{"formula": "hexagonal ZrCo6Ge6", "sg": "P6/mmm", "xc": "RPBE", "remark": "doubtful: the average over energy may be far from the value at the Fermi level itself, and can even change the other way", "density of electronic states g(E) within roughly 0.4 eV on either side of the Fermi level [states/eV per atom]": 0.668}
{"formula": "ferroelectric sodium nitrite(010) slab", "case": "thickness t = 13.7 Å", "xc": "DFT-PBE", "average distance from each atom to its closest neighbor [angstrom]": 1.564, "geometric slab thickness excluding atomic radii [angstrom]": 13.03, "shortest interatomic distance [angstrom]": 1.250}
{"formula": "CaMgSi2O6", "sg": "R-3", "xc": "PBE+D4", "calculated band gap Eg [eV]": 5.33}
{"formula": "LiAlNi4Se8", "sg": "I-4m2", "case": "neutral Ni vacancy, 28-atom cell", "xc": "AM05", "density of electronic states g(E) within roughly 0.4 eV on either side of the Fermi level [states/eV per atom]": 0.613}
{"formula": "HfZrW2N4O4", "sg": "Cm", "xc": "MACE-MPA-0+D3(BJ) (machine-learned potential)", "largest normal-mode wavenumber at the simulation cell's Brillouin-zone center [cm-1]": 852.0, "mixing enthalpy with respect to C2/m ZrWN2O2 and C2/m HfWN2O2 [meV/atom]": 1.414}
{"formula": "tetragonal CuMnSb", "sg": "I-4m2", "xc": "DFT-r2SCAN", "density of electronic states g(E) within roughly 0.4 eV on either side of the Fermi level [states/eV per atom]": 0.182, "maximum local spin moment [μ_B]": 4.105, "measured": "CuMnSb (cubic, F-43m): ordered moment = 3.9 μB (for Mn, 4.2 K)"}
{"formula": "rock-salt SnSe", "sg": "Fm-3m", "case": "Ga substituting for Sn, 1 in 16", "xc": "DFT-PBEsol", "unit-cell edge length a [angstrom]": 5.921, "doped-site bond distance d_avg, averaged over the 6 nearest neighbours [angstrom]": 2.942, "change in cell volume per atom [%]": -1.262}
{"formula": "orthorhombic Ag2Ti2SiGe", "sg": "Pmn21", "xc": "PET-OMat-S (machine-learned potential)", "formation enthalpy [eV atom⁻¹]": -0.27}